Relaxed structures from a DFT study of Cu substituting for Ru at the coincidence interface of RuAl(110) with O-terminated α-quartz SiO2(0001)

They can include metastable forms and reference structures, such as a clean host or a free molecule. Learned potentials proposed many of the starting structures, and made any amorphous part.

A slab (Al66CuO72Ru65Si30, net moment 1.1 μB), relaxed in r2SCAN with the first 38 atoms held:
234
Lattice="0 8.4365 0 -14.9137 0 0 0 0 36.77" pbc="T T F"
Si -7.204 1.386 15.148
Si -12.244 1.448 15.185
Si -4.684 5.603 15.159
Si -9.737 5.685 15.162
Si -14.626 5.866 15.25
Si -2.287 1.564 15.309
O -5.94 1.934 15.997
O -3.353 5.96 16.013
O -13.342 0.714 16.137
O -10.944 1.733 16.104
O -10.786 4.905 16.141
O -5.75 5.009 16.231
O -13.321 6.007 16.181
O -8.534 6.11 16.173
O -8.107 0.61 16.287
O -1.005 1.626 16.315
O -3.445 1.168 16.419
O -0.766 5.387 16.441
Al -2.356 5.418 17.439
Al -5.171 1.172 17.478
Al -14.395 1.254 17.497
Ru -10.044 3.383 17.598
Ru -6.549 3.363 17.613
Al -11.093 0.989 17.743
Al -8.234 5.227 17.739
Al -11.251 5.661 17.727
Ru -9.485 7.542 17.656
Ru -12.856 7.611 17.681
Ru -3.693 7.573 17.708
Al -8.305 1.555 17.815
Ru -0.801 3.388 17.809
Al -14.129 5.356 17.78
Ru -6.838 7.683 17.772
Al -2.236 1.227 17.909
Ru -3.743 3.349 17.896
Al -5.337 5.646 17.859
Ru -0.823 7.485 17.901
Ru -12.723 3.238 17.984
O -13.851 2.837 6.517
O -3.939 2.79 6.521
O -1.363 6.989 6.505
O -8.908 2.719 6.586
O -11.407 6.956 6.597
O -6.419 6.984 6.592
O -14.807 1.983 7.497
O -4.861 2.014 7.595
O -12.311 6.103 7.624
O -2.321 6.218 7.552
O -9.785 1.904 7.67
O -7.321 6.194 7.673
Si -13.894 3.19 8.094
Si -8.885 3.176 8.137
Si -3.903 3.24 8.072
Si -6.386 7.44 8.143
Si -1.371 7.438 8.057
Si -11.424 7.355 8.165
O -2.024 0.367 8.549
O -9.603 4.503 8.648
O -4.53 4.61 8.582
O -12.162 0.229 8.694
O -7.047 0.357 8.651
O -14.596 4.506 8.654
O -2.671 2.877 9.046
O -12.681 2.8 9.083
O -7.62 2.885 9.101
O -10.179 7.028 9.142
O -5.139 7.108 9.113
O -0.158 7.075 9.059
Si -2.125 1.498 9.686
Si -14.579 5.693 9.74
Si -4.608 5.717 9.746
Si -12.166 1.429 9.769
Si -7.103 1.506 9.776
Si -9.632 5.644 9.784
O -10.679 1.66 10.346
O -13.098 5.897 10.349
O -0.686 1.807 10.356
O -8.163 5.87 10.414
O -3.164 5.987 10.425
O -5.652 1.75 10.451
O -3.145 0.978 10.831
O -8.156 1.051 10.916
O -5.643 5.191 10.874
O -13.168 1.052 10.992
O -10.644 5.183 10.966
O -0.664 5.325 10.96
Si -4.582 1.187 11.531
Si -9.639 1.252 11.516
Si -7.1 5.387 11.538
Si -14.645 1.339 11.579
Si -12.116 5.462 11.561
Si -2.138 5.507 11.582
O -5.074 8.215 12.143
O -0.335 0.001 12.245
O -7.546 3.987 12.212
O -2.606 4.08 12.176
O -10.072 8.3 12.213
O -12.646 4.135 12.306
O -9.653 2.457 12.591
O -12.093 6.668 12.632
O -4.419 2.252 12.74
O -14.619 2.487 12.719
O -7.03 6.534 12.672
O -2.111 6.602 12.781
Si -8.616 3.459 13.312
Si -3.534 3.455 13.337
Si -6.039 7.633 13.307
Si -11.106 7.739 13.321
Si -13.642 3.555 13.438
Si -1.216 7.783 13.425
O -6.902 0.408 13.913
O -11.974 0.524 13.895
O -4.506 4.581 13.928
O -9.375 4.741 13.912
O -14.522 4.74 14.098
O -2.161 0.431 14.164
O -7.92 2.687 14.529
O -5.181 6.995 14.503
O -10.321 7.054 14.541
O -12.827 2.853 14.633
O -2.597 2.951 14.567
O -0.221 7.22 14.566
Ru -12.732 1.354 19.648
Ru -6.72 1.249 19.7
Ru -3.725 5.444 19.713
Ru -9.725 5.493 19.738
Ru -0.83 5.545 19.743
Ru -0.732 1.233 19.795
Ru -9.741 1.259 19.777
Ru -3.823 1.292 19.782
Al -8.246 3.377 19.76
Al -5.328 3.402 19.846
Ru -12.699 5.443 19.76
Ru -6.783 5.499 19.776
Al -11.221 7.584 19.755
Al -5.241 7.585 19.803
Al -14.318 3.424 19.929
Al -11.105 3.403 19.913
Al -2.229 3.353 19.892
Al -14.135 7.594 19.856
Al -8.262 7.6 19.859
Al -2.346 7.638 19.881
Al -8.216 1.25 21.876
Al -14.18 1.267 21.915
Al -11.241 1.277 21.894
Al -5.293 1.275 21.908
Al -2.283 1.257 21.895
Ru -12.71 3.381 21.925
Ru -9.698 3.366 21.943
Ru -6.779 3.383 21.893
Ru -3.779 3.37 21.913
Al -14.213 5.491 21.894
Al -11.207 5.479 21.902
Al -8.259 5.503 21.903
Al -5.249 5.477 21.871
Al -2.291 5.493 21.914
Ru -12.693 7.593 21.899
Ru -9.749 7.603 21.914
Ru -6.743 7.588 21.924
Ru -3.793 7.596 21.923
Ru -0.776 7.594 21.914
Ru -0.798 3.375 21.97
Ru -12.718 1.242 24.034
Ru -9.729 1.281 24.022
Ru -6.757 1.265 24.021
Ru -3.775 1.264 24.007
Ru -0.786 1.26 24.011
Al -14.165 3.374 24.029
Al -11.245 3.375 24.024
Al -8.209 3.378 24.036
Al -5.292 3.372 23.997
Al -2.303 3.376 24.028
Ru -12.723 5.506 24.027
Ru -9.731 5.469 24.034
Ru -6.744 5.488 24.009
Ru -3.784 5.488 24.011
Ru -0.783 5.489 24.012
Al -14.214 7.593 24.032
Al -11.217 7.593 24.035
Al -8.266 7.592 24.036
Al -5.259 7.597 24.044
Al -2.27 7.591 24.022
Al -8.229 1.236 26.086
Al -14.226 1.285 26.105
Al -11.234 1.265 26.058
Al -5.254 1.258 26.124
Al -2.279 1.255 26.097
Ru -3.827 3.376 26.088
Ru -0.767 3.376 26.089
Al -14.222 5.465 26.106
Al -11.243 5.487 26.058
Al -8.219 5.516 26.082
Al -5.259 5.494 26.127
Al -2.28 5.495 26.097
Ru -6.753 7.595 26.146
Ru -3.736 7.593 26.133
Ru -12.635 3.374 26.245
Ru -9.688 3.378 26.23
Ru -6.809 3.375 26.201
Ru -0.732 7.593 26.202
Ru -12.768 7.595 26.275
Ru -9.828 7.593 26.257
Al -2.308 3.375 27.978
Ru -9.753 1.186 28.136
Ru -9.752 5.564 28.132
Ru -12.694 1.361 28.179
Al -14.347 3.373 28.207
Al -5.247 3.377 28.184
Ru -12.695 5.389 28.181
Al -8.135 7.594 28.237
Al -5.221 7.595 28.154
Al -2.245 7.593 28.249
Ru -6.754 1.286 28.254
Ru -3.73 1.268 28.326
Ru -0.818 1.265 28.268
Ru -6.755 5.466 28.256
Ru -3.73 5.482 28.326
Ru -0.818 5.483 28.268
Ru -10.973 3.376 28.408
Ru -8.38 3.374 28.426
Ru -14.113 7.593 28.471
Ru -11.492 7.591 28.521
Al -5.267 1.259 30.133
Al -5.267 5.499 30.133
Al -14.165 1.159 30.151
Al -11.19 1.3 30.226
Al -8.326 1.371 30.171
Al -2.21 1.986 30.222
Cu -12.748 3.374 30.184
Al -2.214 4.766 30.221
Al -8.329 5.376 30.169
Al -11.189 5.452 30.226
Al -14.166 5.586 30.152
Ru -9.688 7.594 30.202

A slab (Al66CuO72Ru65Si30, net moment 1.6 μB), relaxed in r2SCAN with the first 38 atoms held:
234
Lattice="0 8.4365 0 -14.9137 0 0 0 0 36.77" pbc="T T F"
Si -7.204 1.386 15.148
Si -12.244 1.448 15.185
Si -4.684 5.603 15.159
Si -9.737 5.685 15.162
Si -14.626 5.866 15.25
Si -2.287 1.564 15.309
O -5.94 1.934 15.997
O -3.353 5.96 16.013
O -13.342 0.714 16.137
O -10.944 1.733 16.104
O -10.786 4.905 16.141
O -5.75 5.009 16.231
O -13.321 6.007 16.181
O -8.534 6.11 16.173
O -8.107 0.61 16.287
O -1.005 1.626 16.315
O -3.445 1.168 16.419
O -0.766 5.387 16.441
Al -2.356 5.418 17.439
Al -5.171 1.172 17.478
Al -14.395 1.254 17.497
Ru -10.044 3.383 17.598
Ru -6.549 3.363 17.613
Al -11.093 0.989 17.743
Al -8.234 5.227 17.739
Al -11.251 5.661 17.727
Ru -9.485 7.542 17.656
Ru -12.856 7.611 17.681
Ru -3.693 7.573 17.708
Al -8.305 1.555 17.815
Ru -0.801 3.388 17.809
Al -14.129 5.356 17.78
Ru -6.838 7.683 17.772
Al -2.236 1.227 17.909
Ru -3.743 3.349 17.896
Al -5.337 5.646 17.859
Ru -0.823 7.485 17.901
Ru -12.723 3.238 17.984
O -13.85 2.839 6.516
O -3.939 2.791 6.52
O -1.364 6.989 6.505
O -8.907 2.719 6.586
O -11.407 6.955 6.597
O -6.419 6.983 6.592
O -14.806 1.984 7.495
O -4.86 2.014 7.594
O -12.311 6.102 7.625
O -2.321 6.218 7.552
O -9.784 1.904 7.669
O -7.321 6.194 7.674
Si -13.893 3.19 8.093
Si -8.885 3.176 8.137
Si -3.903 3.24 8.072
Si -6.386 7.44 8.143
Si -1.37 7.438 8.057
Si -11.424 7.354 8.165
O -2.023 0.367 8.548
O -9.603 4.503 8.647
O -4.53 4.61 8.582
O -12.162 0.229 8.693
O -7.046 0.357 8.65
O -14.597 4.506 8.655
O -2.671 2.877 9.045
O -12.681 2.799 9.082
O -7.62 2.885 9.101
O -10.179 7.028 9.142
O -5.139 7.108 9.113
O -0.158 7.075 9.058
Si -2.125 1.498 9.686
Si -14.579 5.693 9.74
Si -4.608 5.717 9.746
Si -12.166 1.428 9.768
Si -7.102 1.506 9.776
Si -9.632 5.644 9.783
O -10.678 1.659 10.346
O -13.098 5.897 10.349
O -0.686 1.807 10.356
O -8.163 5.869 10.414
O -3.164 5.987 10.425
O -5.651 1.749 10.45
O -3.145 0.977 10.83
O -8.156 1.051 10.915
O -5.642 5.191 10.875
O -13.168 1.052 10.991
O -10.643 5.182 10.965
O -0.664 5.326 10.961
Si -4.581 1.187 11.531
Si -9.639 1.252 11.515
Si -7.1 5.387 11.538
Si -14.644 1.339 11.578
Si -12.116 5.462 11.561
Si -2.138 5.508 11.582
O -5.073 8.215 12.143
O -0.334 0.001 12.245
O -7.545 3.987 12.213
O -2.606 4.081 12.176
O -10.071 8.3 12.214
O -12.646 4.136 12.306
O -9.652 2.457 12.59
O -12.093 6.668 12.631
O -4.418 2.253 12.74
O -14.619 2.487 12.718
O -7.03 6.535 12.671
O -2.111 6.603 12.781
Si -8.616 3.459 13.312
Si -3.534 3.455 13.337
Si -6.039 7.633 13.307
Si -11.106 7.739 13.321
Si -13.642 3.555 13.438
Si -1.216 7.783 13.425
O -6.902 0.408 13.913
O -11.974 0.524 13.894
O -4.506 4.581 13.928
O -9.375 4.741 13.912
O -14.522 4.74 14.098
O -2.161 0.431 14.164
O -7.921 2.687 14.529
O -5.181 6.995 14.503
O -10.321 7.053 14.542
O -12.827 2.853 14.633
O -2.597 2.951 14.567
O -0.221 7.22 14.565
Ru -12.733 1.354 19.647
Ru -6.72 1.249 19.701
Ru -3.726 5.443 19.715
Ru -9.724 5.492 19.738
Ru -0.831 5.543 19.743
Ru -0.733 1.232 19.795
Ru -9.74 1.259 19.776
Ru -3.823 1.292 19.784
Al -8.244 3.376 19.759
Al -5.326 3.401 19.85
Ru -12.699 5.44 19.759
Ru -6.782 5.498 19.777
Al -11.222 7.582 19.752
Al -5.24 7.584 19.803
Al -14.32 3.423 19.93
Al -11.104 3.402 19.914
Al -2.23 3.352 19.894
Al -14.137 7.593 19.854
Al -8.259 7.598 19.858
Al -2.348 7.637 19.882
Al -8.211 1.246 21.872
Al -14.181 1.266 21.914
Al -11.242 1.277 21.888
Al -5.291 1.276 21.912
Al -2.286 1.256 21.895
Ru -12.712 3.381 21.924
Ru -9.693 3.364 21.943
Ru -6.781 3.382 21.898
Ru -3.778 3.369 21.921
Al -14.214 5.491 21.893
Al -11.208 5.477 21.898
Al -8.257 5.504 21.902
Al -5.249 5.474 21.876
Al -2.292 5.493 21.916
Ru -12.692 7.592 21.892
Ru -9.747 7.601 21.908
Ru -6.738 7.586 21.924
Ru -3.795 7.595 21.925
Ru -0.779 7.593 21.913
Ru -0.799 3.374 21.974
Ru -12.716 1.239 24.026
Ru -9.722 1.277 24.006
Ru -6.756 1.264 24.024
Ru -3.775 1.266 24.014
Ru -0.792 1.265 24.007
Al -14.166 3.371 24.038
Al -11.241 3.373 24.024
Al -5.292 3.372 24.008
Al -2.295 3.377 24.044
Ru -12.724 5.501 24.015
Ru -9.728 5.467 24.026
Ru -6.745 5.484 24.014
Ru -3.783 5.487 24.017
Ru -0.784 5.488 24.014
Al -14.217 7.593 24.019
Al -11.215 7.588 24.019
Al -8.259 7.589 24.031
Al -2.271 7.592 24.022
Al -8.214 3.376 24.052
Al -5.26 7.595 24.052
Al -11.214 1.277 26.026
Al -11.244 5.479 26.032
Al -8.233 1.237 26.084
Al -14.231 1.294 26.078
Al -5.257 1.26 26.129
Al -2.275 1.262 26.106
Ru -3.822 3.376 26.101
Ru -0.749 3.375 26.125
Al -14.217 5.473 26.091
Al -8.229 5.513 26.089
Al -5.259 5.492 26.133
Al -2.274 5.495 26.102
Ru -3.732 7.595 26.142
Ru -12.639 3.371 26.245
Ru -9.69 3.374 26.237
Ru -6.812 3.377 26.213
Ru -12.764 7.61 26.248
Ru -9.83 7.591 26.236
Ru -6.754 7.593 26.154
Ru -0.736 7.611 26.199
Al -2.299 3.373 27.991
Ru -9.779 1.182 28.142
Cu -12.681 1.371 28.059
Ru -9.806 5.539 28.127
Al -5.251 3.372 28.189
Ru -12.689 5.441 28.15
Al -8.158 7.579 28.225
Al -5.223 7.589 28.158
Ru -6.769 1.279 28.257
Ru -3.731 1.267 28.336
Ru -0.784 1.257 28.3
Al -14.285 3.373 28.251
Ru -6.763 5.459 28.266
Ru -3.721 5.479 28.335
Ru -0.791 5.511 28.265
Al -2.25 7.597 28.255
Ru -14.107 7.602 28.43
Ru -11.009 3.357 28.475
Ru -8.402 3.366 28.454
Ru -11.448 7.582 28.464
Al -14.042 1.133 30.116
Al -5.281 1.254 30.136
Al -5.268 5.495 30.136
Al -11.235 1.194 30.235
Al -8.343 1.389 30.174
Al -2.221 1.987 30.223
Ru -12.705 3.34 30.217
Al -2.186 4.782 30.215
Al -8.36 5.345 30.159
Al -14.15 5.5 30.152
Ru -9.658 7.591 30.224
Al -11.212 5.485 30.26

A slab (Al66CuO72Ru65Si30, net moment 2.8 μB), relaxed in r2SCAN with the first 38 atoms held:
234
Lattice="0 8.4365 0 -14.9137 0 0 0 0 36.77" pbc="T T F"
Si -7.204 1.386 15.148
Si -12.244 1.448 15.185
Si -4.684 5.603 15.159
Si -9.737 5.685 15.162
Si -14.626 5.866 15.25
Si -2.287 1.564 15.309
O -5.94 1.934 15.997
O -3.353 5.96 16.013
O -13.342 0.714 16.137
O -10.944 1.733 16.104
O -10.786 4.905 16.141
O -5.75 5.009 16.231
O -13.321 6.007 16.181
O -8.534 6.11 16.173
O -8.107 0.61 16.287
O -1.005 1.626 16.315
O -3.445 1.168 16.419
O -0.766 5.387 16.441
Al -2.356 5.418 17.439
Al -5.171 1.172 17.478
Al -14.395 1.254 17.497
Ru -10.044 3.383 17.598
Ru -6.549 3.363 17.613
Al -11.093 0.989 17.743
Al -8.234 5.227 17.739
Al -11.251 5.661 17.727
Ru -9.485 7.542 17.656
Ru -12.856 7.611 17.681
Ru -3.693 7.573 17.708
Al -8.305 1.555 17.815
Ru -0.801 3.388 17.809
Al -14.129 5.356 17.78
Ru -6.838 7.683 17.772
Al -2.236 1.227 17.909
Ru -3.743 3.349 17.896
Al -5.337 5.646 17.859
Ru -0.823 7.485 17.901
Ru -12.723 3.238 17.984
O -13.851 2.838 6.516
O -3.941 2.789 6.521
O -1.363 6.989 6.505
O -8.907 2.72 6.586
O -11.408 6.955 6.597
O -6.419 6.984 6.592
O -14.807 1.984 7.496
O -4.861 2.013 7.596
O -12.311 6.102 7.625
O -2.32 6.217 7.551
O -9.785 1.904 7.668
O -7.321 6.194 7.673
Si -13.894 3.189 8.094
Si -8.885 3.176 8.137
Si -3.903 3.239 8.072
Si -6.386 7.439 8.143
Si -1.37 7.437 8.057
Si -11.425 7.354 8.165
O -2.025 0.366 8.55
O -9.603 4.503 8.648
O -4.53 4.609 8.582
O -12.162 0.229 8.694
O -7.047 0.356 8.651
O -14.597 4.506 8.655
O -2.671 2.876 9.045
O -12.681 2.799 9.082
O -7.62 2.885 9.101
O -10.179 7.028 9.141
O -5.139 7.108 9.112
O -0.158 7.074 9.058
Si -2.125 1.498 9.686
Si -14.579 5.692 9.74
Si -4.608 5.717 9.746
Si -12.166 1.428 9.769
Si -7.103 1.506 9.776
Si -9.632 5.644 9.784
O -10.678 1.66 10.346
O -13.098 5.897 10.349
O -0.686 1.807 10.356
O -8.163 5.87 10.413
O -3.164 5.987 10.425
O -5.652 1.749 10.45
O -3.145 0.978 10.831
O -8.156 1.051 10.916
O -5.642 5.191 10.875
O -13.168 1.052 10.992
O -10.643 5.183 10.966
O -0.664 5.326 10.96
Si -4.582 1.187 11.531
Si -9.639 1.252 11.516
Si -7.1 5.387 11.538
Si -14.644 1.339 11.579
Si -12.116 5.461 11.561
Si -2.138 5.508 11.582
O -5.074 8.215 12.142
O -0.335 0.001 12.245
O -7.546 3.987 12.211
O -2.606 4.081 12.176
O -10.072 8.3 12.213
O -12.646 4.135 12.306
O -9.653 2.457 12.591
O -12.093 6.668 12.632
O -4.42 2.253 12.74
O -14.619 2.487 12.719
O -7.03 6.534 12.672
O -2.111 6.602 12.781
Si -8.616 3.459 13.312
Si -3.534 3.455 13.337
Si -6.039 7.633 13.307
Si -11.106 7.739 13.32
Si -13.642 3.555 13.438
Si -1.216 7.783 13.425
O -6.902 0.408 13.913
O -11.974 0.524 13.895
O -4.506 4.581 13.928
O -9.375 4.741 13.912
O -14.522 4.74 14.098
O -2.161 0.431 14.164
O -7.92 2.687 14.528
O -5.181 6.995 14.503
O -10.321 7.054 14.541
O -12.827 2.853 14.633
O -2.597 2.951 14.567
O -0.221 7.22 14.566
Ru -12.733 1.353 19.649
Ru -6.72 1.249 19.701
Ru -3.725 5.444 19.714
Ru -9.725 5.493 19.737
Ru -0.83 5.542 19.742
Ru -0.732 1.234 19.795
Ru -9.742 1.259 19.776
Ru -3.823 1.291 19.784
Al -8.247 3.376 19.758
Al -5.324 3.402 19.846
Ru -12.699 5.442 19.76
Ru -6.783 5.498 19.777
Al -11.223 7.583 19.752
Al -5.239 7.584 19.802
Al -14.316 3.423 19.933
Al -11.107 3.403 19.912
Al -2.23 3.352 19.896
Al -14.139 7.593 19.856
Al -8.26 7.599 19.857
Al -2.346 7.638 19.882
Al -8.213 1.249 21.871
Al -14.181 1.267 21.918
Al -11.244 1.277 21.888
Al -5.293 1.275 21.91
Al -2.282 1.257 21.893
Ru -12.707 3.381 21.933
Ru -9.7 3.365 21.942
Ru -6.779 3.383 21.892
Ru -3.781 3.369 21.921
Al -14.214 5.49 21.896
Al -11.208 5.478 21.896
Al -8.258 5.503 21.899
Al -5.248 5.476 21.872
Al -2.29 5.491 21.912
Ru -12.694 7.592 21.895
Ru -9.748 7.603 21.907
Ru -6.741 7.587 21.924
Ru -3.794 7.595 21.926
Ru -0.779 7.593 21.916
Ru -0.796 3.374 21.973
Ru -12.71 1.247 24.035
Ru -9.73 1.269 24.006
Ru -6.76 1.259 24.018
Ru -3.773 1.265 24.006
Ru -0.788 1.261 24.013
Al -14.168 3.373 24.038
Al -11.224 3.374 24.049
Al -8.214 3.378 24.022
Al -5.305 3.372 24.012
Al -2.294 3.375 24.033
Ru -12.715 5.499 24.027
Ru -9.734 5.48 24.021
Ru -6.746 5.493 24.005
Ru -3.782 5.485 24.01
Ru -0.785 5.487 24.014
Al -14.218 7.592 24.023
Al -11.216 7.592 24.018
Al -8.262 7.591 24.034
Al -2.272 7.591 24.028
Al -5.262 7.596 24.051
Al -8.26 1.234 26.084
Al -14.233 1.283 26.101
Al -11.206 1.278 26.077
Al -5.252 1.256 26.114
Al -2.277 1.253 26.105
Ru -3.815 3.375 26.082
Ru -0.762 3.376 26.111
Al -14.228 5.465 26.101
Al -11.217 5.471 26.077
Al -8.25 5.514 26.08
Al -5.257 5.492 26.116
Al -2.278 5.496 26.105
Ru -3.742 7.592 26.142
Ru -9.673 3.377 26.179
Ru -6.812 3.373 26.174
Ru -12.767 7.594 26.213
Ru -9.84 7.59 26.239
Ru -6.761 7.594 26.153
Ru -0.735 7.591 26.209
Ru -12.653 3.372 26.251
Al -2.315 3.374 27.985
Ru -12.707 1.332 28.153
Ru -9.738 1.257 28.202
Ru -6.782 1.304 28.226
Al -14.334 3.373 28.249
Al -5.23 3.374 28.16
Ru -12.711 5.415 28.156
Ru -6.782 5.445 28.227
Ru -9.736 5.492 28.199
Al -8.208 7.593 28.21
Al -5.262 7.594 28.164
Ru -3.745 1.26 28.325
Ru -0.815 1.254 28.283
Ru -3.746 5.489 28.326
Ru -0.814 5.493 28.286
Al -2.255 7.592 28.261
Ru -10.989 3.377 28.426
Ru -14.069 7.592 28.427
Ru -11.454 7.59 28.433
Cu -8.31 3.374 28.479
Al -5.315 1.282 30.113
Al -5.316 5.464 30.114
Al -8.21 1.02 30.195
Al -14.154 1.22 30.161
Al -2.24 1.974 30.218
Ru -12.773 3.372 30.233
Al -2.243 4.771 30.218
Al -14.156 5.521 30.164
Al -8.208 5.729 30.196
Al -11.235 1.298 30.267
Al -11.235 5.448 30.267
Ru -9.802 7.592 30.283

A slab (Al66CuO72Ru65Si30, net moment 2.8 μB), relaxed in r2SCAN with the first 38 atoms held:
234
Lattice="0 8.4365 0 -14.9137 0 0 0 0 36.77" pbc="T T F"
Si -7.204 1.386 15.148
Si -12.244 1.448 15.185
Si -4.684 5.603 15.159
Si -9.737 5.685 15.162
Si -14.626 5.866 15.25
Si -2.287 1.564 15.309
O -5.94 1.934 15.997
O -3.353 5.96 16.013
O -13.342 0.714 16.137
O -10.944 1.733 16.104
O -10.786 4.905 16.141
O -5.75 5.009 16.231
O -13.321 6.007 16.181
O -8.534 6.11 16.173
O -8.107 0.61 16.287
O -1.005 1.626 16.315
O -3.445 1.168 16.419
O -0.766 5.387 16.441
Al -2.356 5.418 17.439
Al -5.171 1.172 17.478
Al -14.395 1.254 17.497
Ru -10.044 3.383 17.598
Ru -6.549 3.363 17.613
Al -11.093 0.989 17.743
Al -8.234 5.227 17.739
Al -11.251 5.661 17.727
Ru -9.485 7.542 17.656
Ru -12.856 7.611 17.681
Ru -3.693 7.573 17.708
Al -8.305 1.555 17.815
Ru -0.801 3.388 17.809
Al -14.129 5.356 17.78
Ru -6.838 7.683 17.772
Al -2.236 1.227 17.909
Ru -3.743 3.349 17.896
Al -5.337 5.646 17.859
Ru -0.823 7.485 17.901
Ru -12.723 3.238 17.984
O -13.852 2.836 6.516
O -3.941 2.789 6.52
O -1.364 6.989 6.504
O -8.908 2.719 6.585
O -11.407 6.954 6.596
O -6.419 6.984 6.591
O -14.808 1.982 7.496
O -4.861 2.013 7.595
O -12.311 6.101 7.625
O -2.321 6.217 7.551
O -9.784 1.903 7.668
O -7.321 6.193 7.672
Si -13.895 3.188 8.093
Si -8.885 3.175 8.136
Si -3.903 3.239 8.072
Si -6.386 7.438 8.142
Si -1.371 7.436 8.057
Si -11.424 7.353 8.165
O -2.025 0.365 8.55
O -9.602 4.502 8.648
O -4.529 4.608 8.582
O -12.161 0.228 8.693
O -7.048 0.355 8.652
O -14.597 4.505 8.654
O -2.67 2.876 9.044
O -12.682 2.798 9.082
O -7.619 2.884 9.099
O -10.178 7.028 9.14
O -5.139 7.107 9.112
O -0.158 7.073 9.057
Si -2.125 1.497 9.686
Si -14.579 5.691 9.739
Si -4.608 5.716 9.746
Si -12.165 1.428 9.768
Si -7.102 1.506 9.775
Si -9.631 5.644 9.783
O -10.678 1.66 10.346
O -13.098 5.895 10.348
O -5.651 1.748 10.449
O -0.685 1.806 10.355
O -8.162 5.869 10.412
O -3.164 5.987 10.424
O -3.144 0.979 10.832
O -8.156 1.052 10.916
O -5.642 5.19 10.874
O -13.167 1.051 10.991
O -10.643 5.183 10.965
O -0.664 5.325 10.96
Si -4.582 1.188 11.531
Si -9.639 1.252 11.515
Si -7.1 5.386 11.537
Si -14.644 1.339 11.578
Si -12.115 5.462 11.56
Si -2.138 5.507 11.581
O -5.073 8.215 12.143
O -0.335 0.001 12.245
O -7.546 3.987 12.211
O -2.606 4.081 12.176
O -10.072 8.3 12.213
O -12.644 4.135 12.307
O -9.653 2.457 12.591
O -12.093 6.668 12.63
O -4.421 2.253 12.74
O -14.618 2.488 12.717
O -7.029 6.534 12.671
O -2.111 6.602 12.78
Si -8.616 3.459 13.312
Si -3.534 3.455 13.336
Si -6.039 7.633 13.307
Si -11.106 7.739 13.32
Si -13.642 3.555 13.438
Si -1.216 7.783 13.425
O -6.902 0.408 13.913
O -11.974 0.524 13.895
O -4.506 4.581 13.928
O -9.375 4.741 13.912
O -14.522 4.741 14.098
O -2.161 0.431 14.164
O -7.919 2.687 14.528
O -5.181 6.995 14.503
O -10.321 7.053 14.541
O -12.828 2.853 14.633
O -2.597 2.951 14.567
O -0.221 7.22 14.566
Ru -12.731 1.353 19.648
Ru -6.72 1.245 19.7
Ru -3.725 5.443 19.714
Ru -9.724 5.491 19.738
Ru -0.831 5.542 19.742
Ru -0.731 1.233 19.795
Ru -9.74 1.259 19.776
Ru -3.824 1.291 19.784
Al -8.243 3.375 19.762
Al -5.327 3.401 19.849
Ru -12.698 5.441 19.759
Ru -6.783 5.499 19.777
Al -11.218 7.582 19.752
Al -5.238 7.582 19.808
Al -14.318 3.423 19.929
Al -11.104 3.402 19.911
Al -2.23 3.351 19.893
Al -14.134 7.593 19.855
Al -8.265 7.598 19.863
Al -2.35 7.638 19.878
Al -8.217 1.249 21.877
Al -14.182 1.265 21.912
Al -11.238 1.279 21.89
Al -5.292 1.274 21.909
Al -2.282 1.259 21.893
Ru -12.71 3.38 21.923
Ru -9.696 3.365 21.94
Ru -6.777 3.382 21.898
Ru -3.778 3.368 21.919
Al -14.215 5.492 21.891
Al -11.203 5.476 21.898
Al -8.261 5.503 21.905
Al -5.247 5.477 21.871
Al -2.29 5.49 21.913
Ru -12.686 7.591 21.896
Ru -9.753 7.602 21.919
Ru -6.743 7.587 21.924
Ru -3.787 7.595 21.928
Ru -0.784 7.593 21.907
Ru -0.797 3.373 21.97
Ru -12.713 1.254 24.023
Ru -9.733 1.272 24.023
Ru -6.758 1.266 24.021
Ru -3.77 1.261 24.008
Ru -0.785 1.266 24.008
Al -14.167 3.372 24.034
Al -11.237 3.373 24.017
Al -8.216 3.377 24.041
Al -5.287 3.371 24.008
Al -2.296 3.375 24.036
Ru -12.719 5.49 24.015
Ru -9.736 5.473 24.037
Ru -6.743 5.484 24.009
Ru -3.78 5.489 24.012
Ru -0.781 5.481 24.008
Al -14.215 7.592 23.992
Al -8.259 7.589 24.033
Al -5.261 7.596 24.044
Al -2.253 7.59 24.037
Al -11.236 7.591 24.055
Al -8.23 1.237 26.09
Al -14.211 1.295 26.102
Al -11.242 1.251 26.077
Al -5.257 1.262 26.119
Al -2.271 1.253 26.099
Ru -3.812 3.374 26.098
Ru -0.752 3.375 26.103
Al -14.206 5.453 26.101
Al -11.252 5.499 26.077
Al -8.22 5.512 26.085
Al -5.261 5.487 26.123
Al -2.272 5.495 26.099
Ru -6.748 7.594 26.149
Ru -3.742 7.592 26.128
Ru -12.617 3.374 26.243
Ru -9.692 3.376 26.203
Ru -6.813 3.374 26.207
Ru -12.805 7.594 26.204
Ru -9.804 7.591 26.239
Ru -0.715 7.591 26.174
Al -2.266 3.373 27.993
Ru -9.745 5.553 28.146
Ru -9.748 1.194 28.151
Ru -12.714 1.272 28.201
Al -14.264 3.371 28.208
Al -5.247 3.375 28.179
Ru -12.718 5.473 28.204
Al -8.139 7.593 28.233
Al -5.218 7.592 28.158
Al -2.259 7.591 28.231
Ru -0.796 1.246 28.278
Ru -6.754 1.287 28.259
Ru -3.736 1.27 28.308
Ru -6.754 5.462 28.262
Ru -3.735 5.476 28.307
Ru -0.794 5.501 28.276
Ru -11.009 3.376 28.422
Ru -8.411 3.372 28.417
Ru -11.463 7.588 28.434
Cu -14.172 7.593 28.507
Al -5.256 1.268 30.132
Al -5.253 5.48 30.132
Al -8.316 1.362 30.173
Al -14.235 1.526 30.187
Al -2.231 1.935 30.201
Al -2.23 4.811 30.201
Al -14.24 5.213 30.19
Al -8.319 5.382 30.172
Ru -9.651 7.591 30.226
Al -11.211 1.221 30.263
Ru -12.623 3.372 30.297
Al -11.208 5.523 30.263
